Simulation summary

Ga4AlN3P2 (C2) by PET-OMat-S (machine-learned potential) => formation energy -0.43 eV/atom
V9Mo (C2/m) by MACE-MPA-0 (machine-learned potential) => Voigt–Reuss–Hill shear modulus 32.17 GPa, E_Hill 91.39 GPa, ν (Hill average) 0.420, polycrystalline longitudinal sound velocity 5.873 km s⁻¹, polycrystalline transverse sound velocity 2.175 km s⁻¹, θD from the mean sound velocity 308.4 K
W3Mo2Ni (Amm2), (110) surface, 7.8 Å film by r²SCAN+rVV10 => specific surface energy 3.53 J m-2
K2TaSnO6 (Fm-3m), neutral V_O, 30-atom host supercell, chemical potentials taken from the elemental phases by PBEsol => formation energy E_f 0.06 eV
Sc6SnSe5 (C2/m), neutral V_Se (site 3 of 3), 36-atom host supercell, chemical potentials taken from the elemental phases by BEEF-vdW (remark: doubtful: it includes the strain energy of another functional's geometry) => formation energy E_f 3.63 eV
Ti4C2SbP (P-6m2), Ge_Sb, 1 out of 4 by vdW-DF3-opt1 (remark: doubtful: it includes the strain energy of another functional's geometry) => ΔE_sub -0.64 eV
Zr3Au2In (P4/mmm), Hf_Zr (next to 4 Au, 4 In and 4 Zr), 1 out of 12 by r²SCAN+SOC (remark: doubtful: it includes the strain energy of another functional's geometry) => ΔE_sub 0.26 eV
Sr2Ca2MgCdP4 (Cm) by PBEsol => atomic volume 24.2 A^3/atom
In4GaAs4N (I4/m) by PET-MAD-S 1.6 (machine-learned potential) (remark: doubtful: the cell and its end members may not have kept one structure) => enthalpy of mixing ΔH_mix from the I4/m end members In4GaN5 and In4GaAs5 95.75 meV/atom
Zr2NiPt (Pmc21) by r2SCAN => mass per unit volume 10.09 g/cc, mean nearest-neighbor separation 2.694 Å, a 4.226 Å, b-axis lattice constant 5.335 Å, c 6.371 Å, mean Ni–neighbor distance (11 nearest neighbors) 2.864 Å
Mg2PdGa8 (Cmmm), Pb_Ga (site 1 of 3), 1 out of 24 by BEEF-vdW (remark: doubtful: it includes the strain energy of another functional's geometry) => ΔE_sub 0.48 eV
La2Au4AgGa3 (C222), Si substituting for Ga (4-fold site), 1 in 9 by PBEsol => ΔE_sub -0.10 eV
CaInAs(100) surface (P4/nmm), film thickness 12.5 Å by HSE06 (remark: doubtful: it includes the strain energy of another functional's geometry) => specific surface energy 0.76 J m-2
Au2ZnAt4(101) surface (I-42m), film thickness 11.4 Å by PBEsol => specific surface energy 0.09 J m-2
orthorhombic CuGeO3 (Pmma) by LAK (remark: not the ground state) => largest local spin magnetic moment μ_spin 0.713 μB
Nb3VGa2C2 (P3m1), Al_Ga (next to 6 Ga, 3 Nb and 3 V), 1 out of 8 by r²SCAN+SOC => DOS near EF (about ±0.4 eV) 0.437 states/eV per atom
Mg2Cd3STe4(100) surface (Imm2), film thickness 9.0 Å by r2SCAN => specific surface energy 0.31 J m-2
CuNiO2 (C2/m) by HSE06 => largest local spin magnetic moment μ_spin 1.309 μB
Ag8Al3 (C2/m), (100) surface, 8.8 Å film by rev-vdW-DF2 => DOS near EF (about ±0.2 eV) 0.348 states/eV per atom
NiS2 (P21/c), 2D sheet, thickness of 4 layers by HSE06 => VBM depth below vacuum 5.76 eV
Hf2Nb2VC5 (R-3m), neutral Vac_Hf, periodic cell with 40 atoms by HSE12s => DOS near EF (about ±0.4 eV) 0.209 states/eV per atom
Ti2Mo2S7Te (P3m1), Bi_Ti (3-fold site), 1 out of 8 by r²SCAN+D3(BJ) => ΔE_sub 4.59 eV
HfPt3Se5Te3 (P3m1), As substituting for Se (site 4 of 5), 1 in 15 by rVV10 => ΔE_sub 0.16 eV
Pt4CuAl3(100) surface (Fmmm), film thickness 5.9 Å by HSE06 (remark: doubtful: it includes the strain energy of another functional's geometry) => specific surface energy 1.81 J m-2